{"compound": "MgRuPtAl", "space_group": "F-43m, No. 216", "system": "99Ru nuclear gamma resonance (NGR) spectrum", "method": "DFT (r2SCAN)", "isomer shift against Ru metal (Ru) [mm/s]": -0.58, "quadrupole coupling (Ru) [mm/s]": 0.00}
{"compound": "MgRuSi", "space_group": "Pnma, No. 62", "system": "99Ru nuclear gamma resonance (NGR) spectrum", "method": "DFT (r2SCAN)", "isomer shift against Ru metal (Ru) [mm/s]": -0.22, "quadrupole coupling (Ru) [mm/s]": -0.59, "field gradient Vzz (Ru) [×10²¹ V/m²]": -7.61, "field gradient's asymmetry (Ru)": 0.08}
{"compound": "MnRu4Al3", "space_group": "P4/mmm", "system": "99Ru Mössbauer spectrum", "method": "DFT (r2SCAN)", "isomer shift against Ru metal (Ru) [mm/s]": -0.31}
{"compound": "Ruddlesden-Popper Ba2RuO4", "system": "99Ru nuclear gamma resonance (NGR) spectrum", "method": "DFT (r2SCAN)", "isomer shift against Ru metal (Ru) [mm/s]": -0.36, "quadrupole coupling (Ru) [mm/s]": -0.47, "field gradient Vzz (Ru) [×10²¹ V/m²]": -6.10, "field gradient's asymmetry (Ru)": 0.00}
{"compound": "Sr6GaRu2O12", "space_group": "C2/m", "system": "99Ru Mössbauer spectrum", "method": "DFT (r2SCAN)", "isomer shift against Ru metal (Ru) [mm/s]": -0.11, "quadrupole coupling (Ru) [mm/s]": 0.24, "field gradient Vzz (Ru) [×10²¹ V/m²]": 3.06, "field gradient's asymmetry (Ru)": 0.66}
{"compound": "K4RuH6", "space_group": "R-3c, No. 167", "system": "99Ru nuclear gamma resonance (NGR) spectrum", "method": "DFT (r2SCAN)", "isomer shift against Ru metal (Ru) [mm/s]": -0.40, "quadrupole coupling (Ru) [mm/s]": 0.01, "field gradient Vzz (Ru) [×10²¹ V/m²]": 0.083, "field gradient's asymmetry (Ru)": 0.00}
{"compound": "Ru2ZnSn", "space_group": "Fm-3m", "system": "99Ru Mössbauer spectrum", "method": "DFT (r2SCAN)", "isomer shift against Ru metal (Ru) [mm/s]": -0.69, "quadrupole coupling (Ru) [mm/s]": 0.00}
{"compound": "NiRuGaAl", "space_group": "Pmmm, No. 47", "system": "99Ru nuclear gamma resonance (NGR) spectrum", "method": "DFT (r2SCAN)", "isomer shift against Ru metal (Ru) [mm/s]": -0.51, "quadrupole coupling (Ru) [mm/s]": 0.11, "field gradient Vzz (Ru) [×10²¹ V/m²]": 1.44, "field gradient's asymmetry (Ru)": 0.38}
{"compound": "Hf4Co3Ru", "space_group": "I4/mmm, No. 139", "system": "99Ru nuclear gamma resonance (NGR) spectrum", "method": "DFT (r2SCAN)", "isomer shift against Ru metal (Ru) [mm/s]": 0.19, "quadrupole coupling (Ru) [mm/s]": -0.06, "field gradient Vzz (Ru) [×10²¹ V/m²]": -0.79, "field gradient's asymmetry (Ru)": 0.00}
{"compound": "Sr2CuRuO6", "space_group": "I4/m, No. 87", "system": "99Ru nuclear gamma resonance (NGR) spectrum", "method": "DFT (r2SCAN)", "isomer shift against Ru metal (Ru) [mm/s]": 0.25, "quadrupole coupling (Ru) [mm/s]": -0.38, "field gradient Vzz (Ru) [×10²¹ V/m²]": -4.89, "field gradient's asymmetry (Ru)": 0.00}
{"compound": "TaRuZn", "space_group": "Cmcm, No. 63", "system": "99Ru nuclear gamma resonance (NGR) spectrum", "method": "DFT (r2SCAN)", "isomer shift against Ru metal (Ru) [mm/s]": 0.08, "quadrupole coupling (Ru) [mm/s]": 0.11, "field gradient Vzz (Ru) [×10²¹ V/m²]": 1.41, "field gradient's asymmetry (Ru)": 0.10}
{"compound": "HfRuGa5", "space_group": "P4/mmm", "system": "99Ru Mössbauer spectrum", "method": "DFT (r2SCAN)", "isomer shift against Ru metal (Ru) [mm/s]": -0.41, "quadrupole coupling (Ru) [mm/s]": 0.11, "field gradient Vzz (Ru) [×10²¹ V/m²]": 1.45, "field gradient's asymmetry (Ru)": 0.00}